With DFT-PBEsol, we obtain for a gallium interstitial defect (Ga_i) in zincblende InP (F-43m) (at the lowest point of the migration energy curve) (remark: the same calculation in r2SCAN missed its lab check) a one third of the trace of the isotropic elastic dipole tensor, Tr(P)/3, in the +1 charge state with the Fermi energy at the valence-band edge (positive if the defect expands the lattice) of 8.9 eV.